Simulation summary

Calculations on Fe1 Ga4 Mn4 Ni4 Ru3 (P-43m) (under uniaxial strain of -0.75% in the [111] direction) with r2SCAN+rVV10 yield a magnetic moment per atom of 1.0 μ_B/atom.
Calculations on LaNiO6I (P312) with CHGNet 0.3.0 (machine-learned potential) yield a lowest zone-center optical phonon frequency (negative if imaginary) of 85.00 cm^-1.